Computed values

HSE predicts that the polar Pca2₁ phase of ZrO$_{2}$ with 6.25 cat.% In and 6.25 cat.% Ta (σ = 0, Zr$_{28}$In$_{2}$Ta$_{2}$O$_{64}$ SQS (one configuration), monodomain, direction 1 = longest axis, direction 3 = +P defined from the fluorite structure) (remark: not checked against measurements) has an elastic constant C11 of 320 GPa, an elastic constant C22 of 394 GPa, an elastic constant C33 of 387 GPa, an elastic constant C23 of 129 GPa, an elastic constant C13 of 89 GPa and an elastic constant C12 of 124 GPa.

r2SCAN+rVV10 gives wurtzite-structure AlN with 25% of its cation sites occupied by Lu (no applied stress, one SQS realization with cell contents Al$_{36}$Lu$_{12}$N$_{48}$, uniformly poled (one domain)) (remark: not checked against measurements) an elastic constant C11 of 309 GPa, an elastic constant C12 of 140 GPa, an elastic constant C13 of 125 GPa, an elastic constant C33 of 262 GPa and an elastic constant C44 of 97 GPa.

HSE gives AlN (wurtzite), Ge content 18.8% of cation sites, compensating cation vacancies 6.25% of cation sites (no applied stress, one SQS realization with cell contents Al$_{36}$Ge$_{9}$N$_{48}$, uniformly poled (one domain)) (remark: not checked against measurements) an elastic constant C11 of 357 GPa, an elastic constant C12 of 122 GPa, an elastic constant C13 of 96 GPa, an elastic constant C33 of 337 GPa and an elastic constant C44 of 107 GPa.

DFT-LDA predicts that zinc- and titanium-codoped wurtzite GaN, with 8.33% and 8.33% of cation sites occupied, respectively ((0001) film, equibiaxial strain 0%, one SQS realization (Ga$_{40}$Zn$_{4}$Ti$_{4}$N$_{48}$), single polarization domain) (remark: not checked against measurements) has an elastic constant C11 of 340 GPa, an elastic constant C12 of 142 GPa, an elastic constant C13 of 110 GPa, an elastic constant C33 of 361 GPa and an elastic constant C44 of 86 GPa.

DFT-LDA gives polar orthorhombic (Pca21) Hf$_{0.5}$Zr$_{0.5}$O$_{2}$ with Al on 6.25% of the cation sites and compensating vacancies on 1.56% of the O sites ((001) thin film under +2% epitaxial strain, equal biaxial, one Hf$_{15}$Zr$_{15}$Al$_{2}$O$_{63}$ SQS supercell, single-domain, Cartesian 1 along the longest lattice vector of the polar cell, 3 along +P with fluorite as the zero of polarization) (remark: not checked against measurements) an elastic constant C11 of 273 GPa, an elastic constant C22 of 366 GPa, an elastic constant C33 of 364 GPa, an elastic constant C23 of 124 GPa, an elastic constant C13 of 95 GPa and an elastic constant C12 of 91 GPa.

HSE gives wurtzite-structure GaN with 16.7% of its cation sites occupied by Lu (no applied stress, one SQS realization with cell contents Ga$_{40}$Lu$_{8}$N$_{48}$, uniformly poled (one domain)) (remark: not checked against measurements) an elastic constant C11 of 304 GPa, an elastic constant C12 of 132 GPa, an elastic constant C13 of 113 GPa, an elastic constant C33 of 294 GPa and an elastic constant C44 of 84 GPa.

HSE gives magnesium-doped wurtzite ZnO, 50% of cation sites, column-ordered along the c direction (single-domain configuration, supercell of Zn$_{24}$Mg$_{24}$O$_{48}$, σ$_{ij}$ = 0 for all components) (remark: not checked against measurements) an elastic constant C11 of 208 GPa, an elastic constant C12 of 111 GPa, an elastic constant C13 of 98 GPa, an elastic constant C33 of 187 GPa and an elastic constant C44 of 50 GPa.

r²SCAN predicts that wurtzite-structure GaN with 41.7% of its cation sites occupied by Sc ((0001) film, equibiaxial strain -3%, one SQS realization (Ga$_{28}$Sc$_{20}$N$_{48}$), single polarization domain) (remark: not checked against measurements) has an elastic constant C11 of 296 GPa, an elastic constant C12 of 156 GPa, an elastic constant C13 of 133 GPa, an elastic constant C33 of 284 GPa and an elastic constant C44 of 58 GPa.

r²SCAN predicts that calcium- and hafnium-codoped wurtzite AlN, with 16.7% and 16.7% of cation sites occupied, respectively ((0001) film, equibiaxial strain +2%, one SQS realization (Al$_{32}$Ca$_{8}$Hf$_{8}$N$_{48}$), single polarization domain) (remark: not checked against measurements) has an elastic constant C11 of 254 GPa, an elastic constant C12 of 115 GPa, an elastic constant C13 of 107 GPa, an elastic constant C33 of 190 GPa and an elastic constant C44 of 94 GPa.

r²SCAN predicts that polar orthorhombic (Pca21) HfO2 with Y on 18.8% of the cation sites and compensating vacancies on 4.69% of the O sites (stress-free, one quasi-random Hf26Y6O61 cell, single domain, axis 1 the long one and 3 along the polarization as counted from fluorite) (remark: not checked against measurements; the polar phase is strongly distorted) has an elastic constant C11 of 342 GPa, an elastic constant C22 of 400 GPa, an elastic constant C33 of 399 GPa, an elastic constant C23 of 132 GPa, an elastic constant C13 of 110 GPa and an elastic constant C12 of 123 GPa.

DFT-LDA gives indium- and yttrium-codoped wurtzite AlN, with 8.33% and 8.33% of cation sites occupied, respectively (no applied stress, one SQS realization with cell contents Al$_{40}$In$_{4}$Y$_{4}$N$_{48}$, uniformly poled (one domain)) (remark: not checked against measurements) an elastic constant C11 of 333 GPa, an elastic constant C12 of 142 GPa, an elastic constant C13 of 116 GPa, an elastic constant C33 of 317 GPa and an elastic constant C44 of 94 GPa.

DFT-LDA predicts that wurtzite-structure AlN with 16.7% of its cation sites occupied by In ((0001) film, equibiaxial strain +3%, one SQS realization (Al$_{40}$In$_{8}$N$_{48}$), single polarization domain) (remark: not checked against measurements) has an elastic constant C11 of 311 GPa, an elastic constant C12 of 99 GPa, an elastic constant C13 of 105 GPa, an elastic constant C33 of 275 GPa and an elastic constant C44 of 107 GPa.

DFT-LDA gives wurtzite GaN with Sc on 8.33% of the cation sites ((0001) film at -3% biaxial strain, one quasi-random Ga44Sc4N48 cell, single domain) (remark: not checked against measurements) an elastic constant C11 of 382 GPa, an elastic constant C12 of 181 GPa, an elastic constant C13 of 128 GPa, an elastic constant C33 of 429 GPa and an elastic constant C44 of 79 GPa.

DFT-LDA gives polar orthorhombic (Pca21) HfO$_{2}$ with Al on 12.5% of the cation sites and compensating vacancies on 3.12% of the O sites ((111) thin film under -2% epitaxial strain, equal biaxial, one Hf$_{28}$Al$_{4}$O$_{62}$ SQS supercell, single-domain, Cartesian 1 along the longest lattice vector of the polar cell, 3 along +P with fluorite as the zero of polarization) (remark: not checked against measurements; a more distorted form of the stress-free polar phase is lower) an elastic constant C11 of 342 GPa, an elastic constant C22 of 389 GPa, an elastic constant C33 of 357 GPa, an elastic constant C23 of 130 GPa, an elastic constant C13 of 104 GPa and an elastic constant C12 of 150 GPa.

GGA-PBEsol predicts that polar orthorhombic (Pca21) ZrO$_{2}$ with Bi on 18.8% of the cation sites and compensating vacancies on 4.69% of the O sites (σ = 0, Zr$_{26}$Bi$_{6}$O$_{61}$ SQS (one configuration), monodomain, direction 1 = longest axis, direction 3 = +P defined from the fluorite structure) (remark: not checked against measurements; a more distorted form of the stress-free polar phase is lower) has an elastic constant C11 of 267 GPa, an elastic constant C22 of 250 GPa, an elastic constant C33 of 292 GPa, an elastic constant C23 of 110 GPa, an elastic constant C13 of 89 GPa and an elastic constant C12 of 101 GPa.

r²SCAN gives polar orthorhombic (Pca21) Hf0.5Zr0.5O2 with Ca on 3.12% of the cation sites and compensating vacancies on 1.56% of the O sites ((111) film at -1% biaxial strain, one quasi-random Zr16Hf15CaO63 cell, single domain, axis 1 the long one and 3 along the polarization as counted from fluorite) (remark: not checked against measurements) an elastic constant C11 of 384 GPa, an elastic constant C22 of 396 GPa, an elastic constant C33 of 392 GPa, an elastic constant C23 of 133 GPa, an elastic constant C13 of 122 GPa and an elastic constant C12 of 154 GPa.